Computed values

A15 V₃Ir, nickel substituting for iridium, 1 out of 8
functional: DFT (r2SCAN)
lattice parameter a: 4.743 angstrom
average distance from the dopant site to its 12 nearest neighbors: 2.635 angstrom
relative change in mean atomic volume: -0.795 %

Pb4 Se3 Sn1 Te2 (space group I4mm, tetragonal)
functional: DFT (r2SCAN)
lattice parameter a: 4.471 angstrom
c-axis length: 31.53 angstrom
ρ_calc: 7.586 g/cm^3
mean nearest-neighbor separation: 3.013 angstrom
average distance from Se to its 6 nearest neighbors: 3.131 angstrom

Sb1 Y2 (space group I4/mmm, tetragonal), germanium substituting for antimony, 1 out of 10
functional: DFT (r2SCAN)
lattice parameter a: 4.440 angstrom
c-axis length: 16.93 angstrom
average distance from the dopant site to its 9 nearest neighbors: 3.115 angstrom
relative change in mean atomic volume: -0.815 %

CaY2ZrP4 (space group P2/m)
functional: DFT (r2SCAN)
lattice parameter a: 6.818 angstrom
length of lattice vector b: 3.951 angstrom
c-axis length: 6.895 angstrom

Pt3 Rh1 (space group Pm3̄m, cubic), palladium substituting for platinum, Pd doping level: 16.7%
functional: DFT (r2SCAN)
lattice parameter a: 3.900 angstrom
average distance from the dopant site to its 12 nearest neighbors: 2.758 angstrom
relative change in mean atomic volume: -0.447 %

Cs2 Pt1 S1 Se1 (space group Imm2, orthorhombic)
functional: DFT (r2SCAN)
lattice parameter a: 3.767 angstrom
length of lattice vector b: 10.62 angstrom
c-axis length: 7.714 angstrom

hexagonal perovskite Ba₃CaRu₂O₉, chlorine substituting for oxygen (next to 1 Ru), 1 out of 18
functional: DFT (PBEsol)
remark: not the ground state
lattice parameter a: 5.891 angstrom
c-axis length: 14.62 angstrom
average distance from the dopant atom to the nearest neighboring atom: 2.343 angstrom
relative change in mean atomic volume: 4.160 %

TaMoN (space group P4/nmm), Ag substituting for Mo, 12.5% Ag
functional: DFT (r2SCAN)
lattice parameter a: 3.060 angstrom
c-axis length: 7.962 angstrom
average distance from the dopant atom to the nearest neighboring atom: 2.417 angstrom
relative change in mean atomic volume: 0.727 %

B1 Cu1 Se2 (space group Pna2₁, orthorhombic)
functional: DFT (r2SCAN)
lattice parameter a: 6.135 angstrom
length of lattice vector b: 7.387 angstrom
c-axis length: 5.987 angstrom

S4 Sc5 Se1 (space group R3̄m, rhombohedral), bromine substituting for selenium, 1 out of 4
functional: DFT (r2SCAN)
lattice parameter a: 3.716 angstrom
c-axis length: 45.96 angstrom
average distance from the dopant site to its 6 nearest neighbors: 2.947 angstrom
relative change in mean atomic volume: 0.704 %

Al5 Rh1 Ru4 (space group P4/mmm, tetragonal), gold substituting for ruthenium (site 1 of 2), 1 out of 16
functional: DFT (r2SCAN)
lattice parameter a: 2.987 angstrom
c-axis length: 14.94 angstrom
average distance from the dopant site to its 8 nearest neighbors: 2.674 angstrom
relative change in mean atomic volume: 0.686 %

Ag5Cu3 (space group R-3m)
functional: DFT (r2SCAN)
lattice parameter a: 2.816 angstrom
c-axis length: 53.29 angstrom

Y3BiO3 (space group P-1), P substituting for O (site 3 of 3), 1 in 12
functional: DFT (r2SCAN)
lattice parameter a: 3.866 angstrom
length of lattice vector b: 6.916 angstrom
c-axis length: 10.87 angstrom
average distance from the dopant site to its 4 nearest neighbors: 2.674 angstrom
relative change in mean atomic volume: 3.987 %

Ni4 O8 Sr1 (space group R3̄m, rhombohedral)
functional: DFT (PBEsol)
lattice parameter a: 5.654 angstrom
c-axis length: 17.55 angstrom

Ga3AlP2Sb2 (space group C2), Te substituting for P, 1 in 8
functional: DFT (r2SCAN)
lattice parameter a: 12.96 angstrom
length of lattice vector b: 5.873 angstrom
c-axis length: 5.874 angstrom
average distance from the dopant site to its 4 nearest neighbors: 2.702 angstrom
relative change in mean atomic volume: 3.017 %

In2 Pt1 (space group Fm3̄m, cubic), cadmium substituting for platinum, 1 out of 8
functional: DFT (r2SCAN)
lattice parameter a: 6.457 angstrom
average distance from the dopant site to its 8 nearest neighbors: 2.914 angstrom
relative change in mean atomic volume: 2.190 %

Ir2 V1 Zn1 (space group P4/mmm, tetragonal)
functional: DFT (r2SCAN)
lattice parameter a: 2.826 angstrom
c-axis length: 6.851 angstrom
ρ_calc: 15.20 g/cm^3
mean nearest-neighbor separation: 2.613 angstrom
smallest interatomic separation: 2.594 angstrom

A15 Mo₃Ge (space group Pm3̄n, cubic), palladium substituting for germanium, 1 out of 8
functional: DFT (r2SCAN)
lattice parameter a: 4.939 angstrom
average distance from the dopant site to its 12 nearest neighbors: 2.775 angstrom
relative change in mean atomic volume: 0.290 %

B2 Co2 O5 (space group P1̄, triclinic), fluorine substituting for oxygen (site 5 of 5), 1 out of 20
functional: hybrid DFT (HSE06)
lattice parameter a: 3.220 angstrom
length of lattice vector b: 6.163 angstrom
c-axis length: 9.285 angstrom
average distance from the dopant atom to the nearest neighboring atom: 1.382 angstrom
relative change in mean atomic volume: 1.732 %

Au2 Ga1 In1 Y4 (space group C2/m, monoclinic)
functional: DFT (PBEsol)
lattice parameter a: 8.810 angstrom
length of lattice vector b: 5.083 angstrom
c-axis length: 8.809 angstrom
ρ_calc: 8.338 g/cm^3
mean nearest-neighbor separation: 3.047 angstrom
average distance from In to its 14 nearest neighbors: 3.308 angstrom

Fe1 Pt4 (space group R3̄m, rhombohedral), gold substituting for iron, 1 out of 7
functional: DFT (PBEsol)
lattice parameter a: 2.740 angstrom
c-axis length: 33.67 angstrom
average distance from the dopant site to its 12 nearest neighbors: 2.743 angstrom
relative change in mean atomic volume: 0.994 %

Au1 Ir2 Te4 (space group Fd3̄m, cubic), iodine substituting for tellurium, 1 out of 32
functional: DFT (r2SCAN)
lattice parameter a: 11.27 angstrom
average distance from the dopant site to its 4 nearest neighbors: 2.814 angstrom
relative change in mean atomic volume: 0.425 %

Sr2Pt4Zn3Al (space group P-4m2), Cu substituting for Pt (site 2 of 3), 5% Cu
functional: DFT (r2SCAN)
lattice parameter a: 4.270 angstrom
c-axis length: 10.63 angstrom
average distance from the dopant site to its 4 nearest neighbors: 2.507 angstrom
relative change in mean atomic volume: -0.020 %

Nb₄AlC₃ MAX phase, tin substituting for aluminum, Sn doping level: 25%
functional: DFT (r2SCAN)
lattice parameter a: 3.154 angstrom
c-axis length: 24.35 angstrom
average distance from the dopant site to its 12 nearest neighbors: 3.090 angstrom
relative change in mean atomic volume: 1.073 %

Nb2 Te3 (space group P2₁/m, monoclinic)
functional: DFT (r2SCAN)
lattice parameter a: 7.178 angstrom
length of lattice vector b: 3.684 angstrom
c-axis length: 9.933 angstrom
ρ_calc: 7.472 g/cm^3
mean nearest-neighbor separation: 2.762 angstrom
angle β between the conventional lattice vectors a and c: 105.8 degrees

Ge1 S1 Se3 Zr1 (space group Cmc2₁, orthorhombic), tantalum substituting for zirconium, 1 out of 6
functional: r2SCAN+D3(BJ)
lattice parameter a: 3.668 angstrom
length of lattice vector b: 14.87 angstrom
c-axis length: 10.41 angstrom
average distance from the dopant site to its 8 nearest neighbors: 2.674 angstrom
relative change in mean atomic volume: -1.086 %

L10 NbIr, sodium substituting for niobium, 1 out of 16
functional: DFT (r2SCAN)
lattice parameter a: 2.873 angstrom
c-axis length: 3.839 angstrom
average distance from the dopant site to its 12 nearest neighbors: 2.844 angstrom
relative change in mean atomic volume: 0.026 %

Ba4 I4 Po1 (space group C2/m, monoclinic)
functional: DFT (r2SCAN)
lattice parameter a: 16.17 angstrom
length of lattice vector b: 4.998 angstrom
c-axis length: 12.24 angstrom
ρ_calc: 4.903 g/cm^3
mean nearest-neighbor separation: 3.481 angstrom
angle β between the conventional lattice vectors a and c: 119.9 degrees

hexagonal Gd₂O₃, sodium substituting for gadolinium, Na doping level: 16.7%
functional: DFT (PBEsol)
lattice parameter a: 3.712 angstrom
c-axis length: 5.768 angstrom
average distance from the dopant site to its 7 nearest neighbors: 2.519 angstrom
relative change in mean atomic volume: -0.603 %

TlCuMnSe2 (space group I-4m2), In substituting for Mn, 1 in 5
functional: DFT (r2SCAN)
remark: not the ground state
lattice parameter a: 4.097 angstrom
c-axis length: 14.08 angstrom
average distance from the dopant site to its 8 nearest neighbors: 2.825 angstrom
relative change in mean atomic volume: 1.972 %

Heusler Co2MnGa (space group Fm-3m), Cr substituting for Co, 1 in 16
functional: DFT (r2SCAN)
remark: doubtful
lattice parameter a: 5.704 angstrom
average distance from the dopant site to its 8 nearest neighbors: 2.525 angstrom
relative change in mean atomic volume: 1.417 %

Al2 As1 Ga1 P2 (space group I4̄m2, tetragonal), lead substituting for aluminum, Pb doping level: 10%
functional: DFT (r2SCAN)
lattice parameter a: 3.951 angstrom
c-axis length: 16.76 angstrom
average distance from the dopant site to its 4 nearest neighbors: 2.714 angstrom
relative change in mean atomic volume: 2.780 %